Formula & Space group & Theory & Result \\
\hline
Sc₈GeSe₄S₃ & R3̄m, rhombohedral & r2SCAN & electrons per atom (filled shells, Sc 3d) 1.9; band centre from the Fermi level (filled shells, Sc 3d) -3.30 eV; electrons per atom (filled shells, Ge 4s) 1.4; band centre from the Fermi level (filled shells, Ge 4s) -9.18 eV; electrons per atom (filled shells, Ge 4p) 3.4; band centre from the Fermi level (filled shells, Ge 4p) -2.50 eV \\
CaMnCoSi₂ & I4̄m2, tetragonal & r2SCAN & states at the Fermi level per eV per atom of its element (Ca 3d) 0.17; states at the Fermi level per eV per atom of its element (Mn 3d) 0.36; states at the Fermi level per eV per atom of its element (Co 3d) 0.56; states at the Fermi level per eV per atom of its element (Si 3p) 0.16 \\